DFT results

LAK on r2SCAN geometries run on amorphous-phase InGaZnO4, O atom (bonded to 1 In, 1 Ga and 2 Zn; 3.85 Å from the defect) at an O vacancy holding two H (charge 0; as two H on metals; the missing O was bonded to 1 In and 2 Ga; nearest metals Ga at 2.0 Å, Ga at 2.0 Å, In at 2.4 Å, Zn at 2.9 Å and Zn at 3.0 Å) (remark: such values missed their lab check; a learned potential made the glass) finished: ¹⁷O quadrupole coupling constant (C_Q) = -2.08 MHz
r2SCAN run on amorphous gallium zinc oxide with an atomic Ga:Zn ratio of 2:1, O atom (bonded to 2 Ga and 1 Zn; 3.71 Å from the defect) at interstitial H (charge -1; as a hydroxyl; nearest metals Ga at 2.4 Å, Ga at 2.4 Å, Ga at 2.5 Å, Ga at 2.5 Å and Ga at 2.6 Å) (remark: such values missed their lab check; a learned potential made the glass; metals trap two of the electrons, and in HSE06 such forms are almost never as stable as charge +1) finished: ¹⁷O quadrupole coupling constant (C_Q) = 4.20 MHz, EFG tensor asymmetry = 0.67
HSE06 on r2SCAN geometries run on amorphous indium zinc oxide with an atomic In:Zn ratio of 1:1, O atom (bonded to 1 In and 3 Zn; 3.10 Å from the defect) at interstitial H (charge -1; as a hydroxyl; nearest metals Zn at 2.4 Å, Zn at 2.6 Å, Zn at 2.7 Å, Zn at 2.7 Å and Zn at 2.9 Å) (remark: such values missed their lab check; a learned potential made the glass; it may ionize in a larger cell; metals trap two of the electrons, and in HSE06 such forms are almost never as stable as charge +1; includes a lasting rearrangement of the glass) finished: ¹⁷O quadrupole coupling constant (C_Q) = -1.62 MHz
r2SCAN run on amorphous indium zinc oxide with an atomic In:Zn ratio of 1:5, O atom (bonded to 1 In and 3 Zn; 3.26 Å from the defect) at an O vacancy (charge 0; the missing O was bonded to 1 In and 4 Zn; nearest metals Zn at 1.7 Å, Zn at 1.7 Å, In at 2.3 Å, Zn at 2.3 Å and Zn at 2.4 Å) (remark: such values missed their lab check; a learned potential made the glass; it may ionize in a larger cell) finished: ¹⁷O quadrupole coupling constant (C_Q) = 2.23 MHz, EFG tensor asymmetry = 0.49
HSE06 on r2SCAN geometries run on amorphous In-Ga-Zn oxide (In:Ga:Zn = 2:3:1), O atom (bonded to 1 In and 2 Ga; 3.01 Å from the defect) at an O vacancy (charge +2; the missing O was bonded to 1 In and 2 Ga; nearest metals In at 2.1 Å, Ga at 2.3 Å, Ga at 2.5 Å, Ga at 2.6 Å and Ga at 3.5 Å) (remark: such values missed their lab check; a learned potential made the glass) finished: ¹⁷O quadrupole coupling constant (C_Q) = -4.34 MHz
r2SCAN run on amorphous In-Ga-Zn oxide (In:Ga:Zn = 1:3:2), O atom (bonded to 2 Ga and 2 Zn; 2.69 Å from the defect) at interstitial H (charge +1; as a hydroxyl; nearest metals Zn at 2.5 Å, In at 2.5 Å, Ga at 2.5 Å, Zn at 2.6 Å and In at 2.7 Å) (remark: such values missed their lab check; a learned potential made the glass) finished: ¹⁷O quadrupole coupling constant (C_Q) = -1.78 MHz, EFG tensor asymmetry = 0.79
HSE06 on r2SCAN geometries run on amorphous In-Ga-Zn-O (In:Ga:Zn = 2:2:1), O atom (bonded to 1 In, 1 Ga and 1 Zn; 3.89 Å from the defect) at interstitial H (charge +1; as a hydroxyl; nearest metals Zn at 2.3 Å, Zn at 2.5 Å, In at 2.7 Å, Ga at 2.9 Å and Ga at 3.0 Å) (remark: such values missed their lab check; a learned potential made the glass; includes a lasting rearrangement of the glass) finished: ¹⁷O quadrupole coupling constant (C_Q) = 4.00 MHz
r2SCAN run on amorphous In-Ga-Zn-O (In:Ga:Zn = 5:1:6), O atom (bonded to 1 In and 2 Zn; 3.72 Å from the defect) at an O vacancy (charge +2; the missing O was bonded to 2 In and 1 Ga; nearest metals In at 2.2 Å, Ga at 2.5 Å, Zn at 3.2 Å, Zn at 3.3 Å and In at 3.3 Å) (remark: such values missed their lab check; a learned potential made the glass; includes a lasting rearrangement of the glass) finished: ¹⁷O quadrupole coupling constant (C_Q) = 4.44 MHz, EFG tensor asymmetry = 0.32
r2SCAN run on amorphous indium gallium oxide with an atomic In:Ga ratio of 1:1, O atom (bonded to 1 In and 2 Ga at 1.82 to 2.16 Å), melt-quench model no. 3, without defects (remark: such values missed their lab check; a learned potential made the glass) finished: ¹⁷O quadrupole coupling constant (C_Q) = 5.14 MHz, EFG tensor asymmetry = 0.54
HSE06 on r2SCAN geometries run on amorphous In-Ga-Zn oxide (In:Ga:Zn = 3:1:1), O atom (bonded to 3 In; 2.85 Å from the defect) at interstitial H (charge -1; as a hydroxyl; nearest metals In at 2.7 Å, In at 2.7 Å, In at 3.0 Å, In at 3.3 Å and In at 3.5 Å) (remark: such values missed their lab check; a learned potential made the glass; it may ionize in a larger cell; metals trap two of the electrons, and in HSE06 such forms are almost never as stable as charge +1) finished: ¹⁷O quadrupole coupling constant (C_Q) = 5.76 MHz
r2SCAN with semicore states run on amorphous In-Ga-Zn-O (In:Ga:Zn = 4:2:3), O atom (bonded to 3 In and 1 Zn at 2.16 to 2.32 Å), melt-quench model no. 5, without defects (remark: such values missed their lab check; a learned potential made the glass) finished: ¹⁷O quadrupole coupling constant (C_Q) = 3.72 MHz
HSE06 on r2SCAN geometries run on amorphous-phase Ga2O3, O atom (bonded to 3 Ga at 1.86 to 1.97 Å), melt-quench model no. 3, without defects (remark: such values missed their lab check; a learned potential made the glass) finished: ¹⁷O quadrupole coupling constant (C_Q) = 6.11 MHz
r2SCAN run on amorphous indium gallium oxide with an atomic In:Ga ratio of 2:1, O atom (bonded to 2 In and 1 Ga; 2.80 Å from the defect) at interstitial H (charge -1; as a hydroxyl; nearest metals Ga at 2.4 Å, In at 2.4 Å, Ga at 2.4 Å, In at 2.7 Å and Ga at 2.7 Å) (remark: such values missed their lab check; a learned potential made the glass; the structure isn't a minimum in HSE06; metals trap two of the electrons, and in HSE06 such forms are almost never as stable as charge +1) finished: ¹⁷O quadrupole coupling constant (C_Q) = 3.68 MHz, EFG tensor asymmetry = 0.48
LAK on r2SCAN geometries run on amorphous In2O3, O atom (bonded to 4 In; 3.83 Å from the defect) at interstitial H (charge -1; as a hydroxyl; nearest metals In at 2.2 Å, In at 2.4 Å, In at 2.5 Å, In at 3.0 Å and In at 3.4 Å) (remark: such values missed their lab check; a learned potential made the glass; it may ionize in a larger cell; metals trap two of the electrons, and in HSE06 such forms are almost never as stable as charge +1; the sign means little, as η is near 1) finished: ¹⁷O quadrupole coupling constant (C_Q) = -2.11 MHz
r2SCAN run on amorphous In-Ga-Zn oxide (In:Ga:Zn = 1:3:6), O atom (bonded to 1 Ga and 3 Zn; 3.21 Å from the defect) at interstitial H (charge -1; as H on metal; nearest metals Zn at 1.7 Å, Zn at 1.7 Å, Ga at 2.6 Å, Zn at 2.7 Å and Ga at 3.0 Å) (remark: such values missed their lab check; a learned potential made the glass; usually not the lowest form at this charge) finished: ¹⁷O quadrupole coupling constant (C_Q) = 2.46 MHz, EFG tensor asymmetry = 0.33
LAK on r2SCAN geometries run on amorphous In-Ga-Zn-O (In:Ga:Zn = 1:1:4), O atom (bonded to 4 Zn; 3.06 Å from the defect) at an O vacancy (charge 0; the missing O was bonded to 1 Ga and 2 Zn; nearest metals Zn at 1.5 Å, Ga at 1.6 Å, Zn at 1.8 Å, Zn at 3.4 Å and In at 3.6 Å) (remark: such values missed their lab check; a learned potential made the glass) finished: ¹⁷O quadrupole coupling constant (C_Q) = -1.56 MHz